First-principles data

Q: What does HSE06-D3(BJ)//r2SCAN+rVV10 give for the reaction O-H* + SiHCl3 → O-SiHCl2* + HCl on amorphous SiO2 with 4.1 OH per nm² (1.45 nm² cell) (remark: r2SCAN+rVV10 missed its lab check on barriers; one patch of a glass that a learned potential made; the reference surface relaxed to a lower form; the slab has a lower form)?
A: The transition-state energy (relative to the separated reactants) is 0.15 eV.

Task: estimate the r2SCAN+rVV10 result for the reaction Hf(NMe2)4 → Hf(NMe2)3* + NMe2* (Hf(NMe2)4 = tetrakis(dimethylamido)hafnium) at a full inhibitor layer of HCOOH (bound by HCOOH → CHO2* + ½ H2; 6.7 per nm²) on clean Cu(111) (1.48 nm² cell) (remark: not checked against measurements; a lower path may exist; the inhibitors move aside, over an unknown barrier).
Answer: transition-state energy (relative to the separated reactants) -0.31 eV and activation barrier (from the adsorbed state) 0.59 eV

Task: estimate the optB88-vdW//r2SCAN+rVV10 result for the reaction Hf(NMe2)4 → Hf(NMe2)3* + NMe2* (Hf(NMe2)4 = tetrakis(dimethylamido)hafnium) at a full inhibitor layer of diethyl sulfide (bound by Et2S → C2H5S* + C2H5*; 2.5 per nm²), less one molecule per cell, on clean Ru(0001) (1.57 nm² cell) (remark: not checked against measurements; the inhibitors move aside, over an unknown barrier; the top may be a constrained point on the way into the layer).
Answer: transition-state energy (relative to the separated reactants) -0.67 eV, activation barrier (from the adsorbed state) 0.69 eV and shift of the transition-state energy by the inhibitor (inhibited less uninhibited surface, each at its best site) 1.89 eV

Task: estimate the optB88-vdW//r2SCAN+rVV10 result for the reaction Ta(NtBu)(NMe2)3 → Ta(NtBu)(NMe2)2* + NMe2* (Ta(NtBu)(NMe2)3 = (tert-butylimido)tris(dimethylamido)tantalum) at a full inhibitor layer of (dimethylamino)trimethylsilane (bound by SiMe3(NMe2) → SiC5H14N* + ½ H2; 2.0 per nm²), less one molecule per cell, on bare W(110) (1.48 nm² cell) (remark: not checked against measurements).
Answer: transition-state energy (relative to the separated reactants) -1.26 eV, activation barrier (from the adsorbed state) 0.52 eV, shift of the transition-state energy by the inhibitor (inhibited less uninhibited surface, each at its best site) 2.45 eV and reaction energy (from the separated reactants to the adsorbed products) -1.80 eV

Q: What does optB88-vdW//r2SCAN+rVV10 give for the reaction [C3H7O]* + MoCl5 → Cl* + [C3H7O]MoCl4 at a full inhibitor layer of isopropanol (bound by iPrOH + OH* → C3H7O* + H2O; 3.6 per nm²), less one molecule per cell, on a-Al2O3 with an OH site density of 7.2 sites/nm² (1.11 nm² cell) (remark: not checked against measurements; an unconfirmed saddle; one patch of a glass that a learned potential made; the slab has a lower form)?
A: The transition-state energy (relative to the separated reactants) is -0.95 eV and the activation barrier (from the adsorbed state) is 0.16 eV.

Q: What does r2SCAN+rVV10 give for the reaction N-H* + Ru(EtCp)(dmpd) → N-Ru(dmpd)* + EtCpH (Ru(EtCp)(dmpd) = (2,4-dimethylpentadienyl)(ethylcyclopentadienyl)ruthenium) at a full inhibitor layer of acetylacetone (enol) (bound by Hacac + NH2* → C5H7O2* + NH3; 3.4 per nm²), less one molecule per cell, on amorphous Si3N4 with 4.3 NH2 and 4.3 NH per 100 Å² of surface (1.16 nm² cell) (remark: not checked against measurements; a spectator ligand has slipped on or left its metal; its edge-sharing tetrahedra may be unusually reactive; one patch of a glass that a learned potential made; the slab has a lower form)?
A: The transition-state energy (relative to the separated reactants) is 2.64 eV, the shift of the transition-state energy by the inhibitor (inhibited less uninhibited surface, each at its best site) is 1.54 eV and the reaction energy (from the separated reactants to the adsorbed products) is 1.93 eV.

Q: What does rev-vdW-DF2//r2SCAN+rVV10 give for the reaction [C5H7O2]* + Mo(MeCp)(CO)2(NO) → [C5H7O2]Mo(MeCp)(CO)(NO)* + CO (Mo(MeCp)(CO)2(NO) = dicarbonyl(methylcyclopentadienyl)(nitrosyl)molybdenum) at a full inhibitor layer of acetylacetone (enol) (bound by Hacac → C5H7O2* + ½ H2; 3.4 per nm²) on TiN (100), bare (1.78 nm² cell) (remark: not checked against measurements; from a constrained structure, not a true saddle)?
A: The transition-state energy (relative to the separated reactants) is 3.68 eV.

Q: What does ωB97M-V//r2SCAN+rVV10 give for the reaction [I]* + Hf(NMe2)4 → NMe2* + [I]Hf(NMe2)3 (Hf(NMe2)4 = tetrakis(dimethylamido)hafnium) at a full inhibitor layer of iodoethane (bound by EtI → C2H5* + I*; 1.7 per nm²) on a-HfO2 with an OH site density of 6.7 sites/nm² (1.19 nm² cell) (remark: not checked against measurements; from a constrained structure, not a true saddle; one patch of a glass that a learned potential made; the constraint may raise the top)?
A: The transition-state energy (relative to the separated reactants) is -0.68 eV.